First-principles data

Crystal	Space group	System	Functional	Result
L12 Ni₃Sn	-	Al_Sn, 1/8 substitution	BEEF-vdW	density of states within about 0.4 eV of the Fermi level 1.006 states/eV per atom
Hf₃Zr₂TaN₆	P3m1	Hf_Zr× (site 2 of 2), supercell size: 48 atoms	HSE06	density of states within about 0.4 eV of the Fermi level 0.223 states/eV per atom
TiCo	Pm-3m	Pd_Co, 1/16 substitution	r2SCAN	density of states within about 0.4 eV of the Fermi level 0.711 states/eV per atom; spin polarisation near the Fermi level 53.41 %; largest spin moment on one atom 1.334 μB
Ca₂Ir₃PdGe₄	P-4m2	V_Ir× (4-fold site), supercell size: 30 atoms	HSE06	density of states within about 0.4 eV of the Fermi level 0.413 states/eV per atom